Computed values

formula; symmetry; theory; average volume per atom [Å³/atom]
Cu2LiN2; I4/mmm, No. 139; PET-OMat-S (machine-learned potential); 9.6
Ti5Ge; Cmmm, No. 65; r2SCAN+SOC; 16.4